Simulation summary

Within CCSD(T)//ωB97X-D3(BJ), gaseous Co(CO)(NO) (name: carbonyl(nitrosyl)cobalt) (remark: not checked against measurements; not a one-electron transition, so may not be a spectrum's first strong band) is found to have a negative-ion vertical detachment energy of 2.17 eV.
Within ωB97M-V//ωB97X-D3(BJ), gaseous pyrazine (remark: not checked against measurements; more diffuse functions might bind the anion more; the ion is at best metastable) is found to have a negative-ion vertical detachment energy of 0.08 eV.
gaseous Zr(SH)2 (name: bis(sulfanyl)zirconium) was studied in r2SCAN-D4//ωB97X-D3(BJ) (remark: not checked against measurements), where its negative-ion vertical detachment energy equals 1.37 eV.
gaseous SiH2MeCl (name: chloro(methyl)silane) was studied in r2SCAN-D4//ωB97X-D3(BJ) (remark: not checked against measurements; the ion is at best metastable), where its negative-ion vertical detachment energy equals 1.80 eV.
gaseous 1,3,5-C6H3F3 (name: 1,3,5-trifluorobenzene) was studied in B2GP-PLYP-D3(BJ)//ωB97X-D3(BJ) (remark: not checked against measurements; the ion is at best metastable), where its negative-ion vertical detachment energy equals 0.45 eV.
Within B2GP-PLYP-D3(BJ)//ωB97X-D3(BJ), gaseous SiI(NMe2)3 (name: tris(dimethylamino)iodosilane) (remark: not checked against measurements; the ion is at best metastable) is found to have a negative-ion vertical detachment energy of 1.71 eV.
Within ωB97M-V//ωB97X-D3(BJ), gaseous SiCl2(NMe2)2 (name: dichlorobis(dimethylamino)silane) (remark: not checked against measurements; the ion is at best metastable) is found to have a negative-ion vertical detachment energy of 1.93 eV.
Within ωB97M-V//ωB97X-D3(BJ), gaseous GaMe2I (name: iododimethylgallium) (remark: not checked against measurements; probably a little low, as the bonds to iodine come out too short) is found to have a negative-ion vertical detachment energy of 1.64 eV.
gaseous SiH2(C2H4) (name: (ethylene)dihydridosilicon) was studied in ωB97M-V//ωB97X-D3(BJ) (remark: not checked against measurements; spin-contaminated; the ion is at best metastable), where its VDE of the anion after isomerisation equals 1.32 eV.
gaseous SiF2(NH3) (name: amminedifluorosilicon) was studied in ωB97M-V//ωB97X-D3(BJ) (remark: not checked against measurements; the ion is at best metastable), where its VDE of the anionic complex of weakly interacting fragments equals 0.64 eV.
gaseous H2O2 (name: hydrogen peroxide) was studied in B2GP-PLYP-D3(BJ)//ωB97X-D3(BJ) (remark: not checked against measurements; an electronic state is unsure), where its VDE of the anion after isomerisation equals 3.05 eV.
gaseous RhH2F (name: fluorodihydridorhodium) was studied in CCSD(T)//ωB97X-D3(BJ) (remark: not checked against measurements), where its negative-ion vertical detachment energy equals 2.91 eV.